DFT results

| Compound | System | Functional | Remark | Result |
|---|---|---|---|---|
| otherwise H-passivated Si(110) surface | reaction Si2H5* → SiH* + SiH4(g) (elimination from an adsorbed fragment; the group's SiH3 leaves with one of its own H atoms) at two bonded surface atoms (Ge-Si2H5 and Ge-H), in-plane supercell area 1.25 nm² | r2SCAN+rVV10 | not checked against measurements | reaction energy including product desorption 2.07 eV |
| reaction cyclo[CCCHCHCH]* → CHCHCHCC* on Mo/N-terminated β-Mo2N(001) | - | r2SCAN+rVV10//rev-vdW-DF2 | not checked against measurements | surface reaction energy ΔE, each adsorbate in its own cell -0.08 eV |
| W–(CH3)3CN bond cleavage in adsorbed W((CH3)3CN) on W(110), with both fragments staying adsorbed | - | RPBE//rev-vdW-DF2 | this method puts whole depositions too far uphill; a bond is so stretched that an adsorbate may be little more than its pieces; a ligand is bound by another atom than usual | surface reaction energy ΔE, each adsorbate in its own cell -0.30 eV |
| surface reaction RuO2_ads → RuO_ads + O_ads on Ru(0001) with 5.9 × 10¹⁴ cm⁻² of preadsorbed N | slab cell with a surface area of 1.02 nm² | RPBE//rev-vdW-DF2 | this method puts whole depositions too far uphill | surface reaction energy ΔE, each adsorbate in its own cell -0.38 eV |